First-principles data

Calculations on Ga₂Si₂O₇ in C2/m (under uniaxial strain of -3.6% in the [001] direction, other dimensions fixed) with GLLB-SC (remark: doubtful: the differences between the cells may be largely numerical noise or rounding) yield a hole effective mass (harmonic mean over directions) of 1.791 m₀. Calculations on C₆H₃Cl₂NO₂ in P2₁/m (pressure: 6 GPa) with SOGGA yield a hole effective mass (harmonic mean over directions) of 3.276 m₀. With r²SCAN+rVV10, we obtain for Mo₂W₂Se₃Te₅ in Cm (pressure: 8 GPa) a hole effective mass (harmonic mean over directions) of 1.016 m₀. Calculations on CsLi2Cl3 in P-4m2 with AM05 (remark: doubtful) yield a hole effective mass (harmonic mean over directions) of 2.250 m₀. Calculations on K₂GeBr₃Cl₂I in Cm with HSE (remark: doubtful) yield a hole effective mass (harmonic mean over directions) of 1.711 m₀. With HSE06+D3(BJ), we obtain for C₅H₅NO₃S in P2₁/c (pressure: 6 GPa) (remark: doubtful) a hole effective mass (harmonic mean over directions) of 2.279 m₀. Calculations on PdSr₂H₄ in I4/mmm with DFT-LDA yield a hole effective mass (harmonic mean over directions) of 1.014 m₀, a Hill shear modulus of 25.72 GPa, a Hill-averaged Young's modulus of 65.61 GPa, a C11 of 95.15 GPa and a C12 of 23.90 GPa. With GGA-PBEsol, we obtain for Ti₂Al₂O₇ in C2/c (remark: doubtful) a hole effective mass (harmonic mean over directions) of 2.806 m₀. With TASK, we obtain for C10H12N4O5Se in P1 (remark: doubtful) a hole effective mass (harmonic mean over directions) of 4.951 m₀. Calculations on CdK₂SiTe₄ in Fmm2 with r²SCAN yield a hole effective mass (harmonic mean over directions) of 0.647 m₀. Calculations on YLa₃Cd₂O₈ in Amm2 with r²SCAN (remark: doubtful) yield a hole effective mass (harmonic mean over directions) of 0.714 m₀. Calculations on SnSr₂O₄ in P2₁/c (uniaxially strained by +1.6% along [010]) with r²SCAN (remark: doubtful) yield a hole effective mass (harmonic mean over directions) of 3.824 m₀. Calculations on O in C2/m (at 1.5 GPa) with r²SCAN (remark: doubtful) yield a hole effective mass (harmonic mean over directions) of 1.597 m₀. With GGA-PBEsol, we obtain for Al₄As₃Sb in R3m a hole effective mass (harmonic mean over directions) of 0.250 m₀. Calculations on BiBaSe₂F in P4/nmm (uniaxially strained by +1.5% along [110]) with GLLB-SC yield a hole effective mass (harmonic mean over directions) of 0.340 m₀. Calculations on Ga₂Y₂ScN₅ in Imm2 with mTASK yield a hole effective mass (harmonic mean over directions) of 2.991 m₀. Calculations on CdAgAsS₄ in I-4 with GGA-PBEsol yield a hole effective mass (harmonic mean over directions) of 0.841 m₀, a Hill shear modulus of 11.76 GPa, a Hill-averaged Young's modulus of 31.16 GPa, a C11 of 40.12 GPa and a C12 of 17.99 GPa. With GGA-PBEsol, we obtain for TlBa₂O₃F in P4/nmm (at the lattice parameters of Ba₂InO₃F) a hole effective mass (harmonic mean over directions) of 0.842 m₀. Calculations on P₃Cl₁₄Br in I4/m (under uniaxial strain of -3% in the [110] direction, other dimensions fixed) with GGA-PBEsol (remark: doubtful) yield a hole effective mass (harmonic mean over directions) of 2.416 m₀. Calculations on Cu₂K₄PSb in Amm2 with TASK (remark: doubtful) yield a hole effective mass (harmonic mean over directions) of 2.335 m₀. With r²SCAN+D3(BJ), we obtain for AgC₆F₅ in Cmcm (+1.12% shear, axes [001] and [100]) a hole effective mass (harmonic mean over directions) of 0.961 m₀, an E_strained − E_unstrained of 0.026 meV/atom and a shear stress τ of 0.043 GPa. With r²SCAN, we obtain for MgLa2SiO6 in R-3 (-1.2% biaxial strain in the (0001) plane) a hole effective mass (harmonic mean over directions) of 1.756 m₀, an E_strained − E_unstrained of 4.168 meV/atom and a direction-averaged in-plane stress σip (positive for tension) of -4.818 GPa. Calculations on C16H10ZnN4O2 in P-1 (at 3 GPa) with PBEsol+D3(BJ) yield a hole effective mass (harmonic mean over directions) of 1.834 m₀. With r²SCAN, we obtain for In2O3 in Cmc21 (+3% biaxial strain in the (001) plane, other dimensions held) (remark: doubtful) a hole effective mass (harmonic mean over directions) of 2.959 m₀.